First-principles data

At the r2SCAN level, Sc2AsSe (Pmmn) shows a plasma frequency of 4.09 eV, a rms Fermi velocity of 5.97 ×10⁵ m/s, a resistivity times mean free path of 18.2 ×10⁻¹⁶ Ω m², a lowest plasma frequency of 3.25 eV, a highest plasma frequency of 4.79 eV and a resistivity times mean free path along best axis of 14.0 ×10⁻¹⁶ Ω m².
According to r2SCAN, HfZnAl (Imma) has a plasma frequency of 3.20 eV, a rms Fermi velocity of 3.62 ×10⁵ m/s, a resistivity times mean free path of 18.8 ×10⁻¹⁶ Ω m², a lowest plasma frequency of 2.97 eV, a highest plasma frequency of 3.33 eV and a resistivity times mean free path along best axis of 16.9 ×10⁻¹⁶ Ω m².
According to r2SCAN, Ni2Si (P-62m) has a plasma frequency of 4.02 eV, a rms Fermi velocity of 4.69 ×10⁵ m/s, a resistivity times mean free path of 14.8 ×10⁻¹⁶ Ω m², a lowest plasma frequency of 3.57 eV, a highest plasma frequency of 4.80 eV and a resistivity times mean free path along best axis of 9.53 ×10⁻¹⁶ Ω m². Experimentally, Ni2Si (Pnma) has a plasma energy of 2.4 eV (optical).
At the r2SCAN level, Sc4SiSe3 (I4/mmm) shows a plasma frequency of 4.07 eV, a rms Fermi velocity of 5.61 ×10⁵ m/s, a resistivity times mean free path of 17.3 ×10⁻¹⁶ Ω m², a lowest plasma frequency of 3.07 eV, a highest plasma frequency of 4.49 eV and a resistivity times mean free path along best axis of 14.7 ×10⁻¹⁶ Ω m².